Simulation summary

When VMnCoS4 (Cm, no. 8) (parallel magnetic moments) is calculated with HSE06, the maximum spin magnetic moment on a single atom is 3.186 μB.